A surface Mo atom (bonded to 10 Mo, and to 2 O of the adsorbate; 0.2 Å above the adsorbate-free surface's top heavy atom) beside intact adsorbed Ru(acac)3 on bare Mo(110) (coverage 0.65 per nm²) was studied in r2SCAN+rVV10 (remark: partly dissociated, with a bond stretched by over 18%; at best metastable, as a reacted form is lower), where its smallest bond length d(Mo–Mo) equals 2.66 Å, its largest bond length d(Mo–Mo) equals 3.37 Å, its distance from Mo to the nearest O atom of the adsorbate equals 2.23 Å and its d_max(Mo–O) to the adsorbate equals 2.58 Å.